DFT results

| Crystal | Symmetry | Case | Functional | Remark | Result |
|---|---|---|---|---|---|
| non-crystalline In–Ga–Zn oxide with [In]:[Ga]:[Zn] = 4:1:1 | - | In atom (bonded to 6 O; to 5 O without the defect; 2.99 Å from the defect) at interstitial H (charge -1; as H on metal; nearest metals In at 1.8 Å, In at 2.0 Å, In at 2.9 Å, In at 3.0 Å and Ga at 3.0 Å) | LAK on r2SCAN geometries | such values missed their lab check, which had only other elements; a learned potential made the glass; usually not the lowest form at this charge | nuclear quadrupole interaction constant C_Q(¹¹⁵In) 245 MHz |
| Al (aluminum) | Fm-3m, no. 225 | W_Al + N_i defect complex, 108-site supercell, pair separation 3.50 Å, 2 common host neighbors, N coordinated by 4 Al | DFT (r2SCAN) | - | relaxation volume change ΔV_rel on pairing 1.1 Å³; largest shift in position of any host atom 0.19 Å; Bader charge on W -3.96 e; minimum W-Al distance 2.72 Å; off-centre shift of tungsten relative to its lattice site 0.09 Å; Bader charge on N -2.46 e |
| β-Si₃N₄(0001) with 6.0 OH/nm² and 6.0 NH/nm² | - | methoxo(methyl)bis(methylcyclopentadienyl)hafnium adsorbed, lateral cell area: 1.50 nm² | r2SCAN+rVV10 | the slab has a lower form | closest O···H contact, O of the molecule to H of the surface 1.55 Å; largest relative Hf–O bond length change (elongation) in the adsorbed molecule 4 %; net charge of the adsorbed molecule by Bader charge analysis 0.07 e |
| tetragonal BaTiO3 | P4mm | Cu on Ti's site | DD-RSH-CAM | the perfect host is probably unstable at 0 K; this method missed its lab check on levels | ZPL energy for electron capture by the -1 charge state 3.29 eV; d_FC (electron capture, initial charge state -1) 1.19 eV; average phonon energy ⟨ħω⟩ for electron trapping at a defect of charge -1 53 meV; lower limit on the Huang–Rhys factor for electron capture by a center of charge -1 22.4; classical CC-diagram barrier to nonradiative electron trapping by a defect of charge -1 0.93 eV; emission peak energy for radiative electron capture in charge state -1 2.10 eV |
| InGaZnO₄ in a low-density amorphous state at 4.75 g/cm³ | - | In atom (neighbours O at 2.05, 2.10 and 2.18 Å; H at 1.70 Å; nearest metal Zn at 2.99 Å; 1.7 Å from the defect) at an O vacancy holding two H (charge 0; as two H on metals; the missing O was bonded to 2 In and 1 Ga; nearest metals Ga at 1.9 Å, In at 2.3 Å, In at 2.3 Å, In at 3.5 Å and Zn at 4.0 Å) | DFT (r2SCAN) | such values missed their lab check, which had only other elements; a learned potential made the glass | nuclear quadrupole interaction constant C_Q(¹¹⁵In) -481 MHz; EFG tensor asymmetry 0.09 |
| bare W(110) versus amorphous Si3N4 with 4.3 NH2 and 4.3 NH per nm² | - | initial uptake of tetrakis(dimethylamido)hafnium after the inhibitor 2,2,6,6-tetramethyl-3,5-heptanedione (enol) (100 Pa; a layer with a one-molecule gap in each cell wherever it stays), precursor at 10 Pa | transition-state theory on r2SCAN+rVV10 (no better than guessing on published processes) | this method missed its lab check on sticking probabilities; first steps on ideal surfaces, not a film's selectivity; one patch of a glass that a learned potential made; the slab has a lower form; this approach missed its lab check on selectivity; uptake on W(110) may be too high | log10 of the uptake rate ratio of W(110) to Si₃N₄ at 150 °C 0.8; log10 of the uptake rate ratio of W(110) to Si₃N₄ at 250 °C 2.3; log10 of the uptake rate ratio of W(110) to Si₃N₄ at 350 °C 3.5 |
| CHNH* → CH* + NH* on Ni/Si-terminated NiSi(111) | - | - | RPBE//rev-vdW-DF2 | - | energy barrier for the surface reaction from the adsorbed initial state 1.06 eV |
| the Σ3 (77-5)/(-1 -1 11)[1-10] asymmetric tilt grain boundary in diamond-cubic Si | - | - | DFT (r2SCAN) | not checked against measurements; a lower structure may exist; may not be converged; may depend on the cell's size | work of separation per unit area 2.46 J/m2 |